Simulation summary

Formula, Functional, Closest Mo separation at the diffusion saddle point (lowest-barrier hop) [Å], Elevation above the unadsorbed surface's outermost atom at the activated state of the easiest hop [Å], Bader charge at the saddle point for the most favorable hop [e], Size of the adatom's Hirshfeld spin moment at the activated state of the easiest hop [μB]
single Pt atom adsorbed on Mo(110), r²SCAN+rVV10, 2.46, 1.97, -0.79, 0.00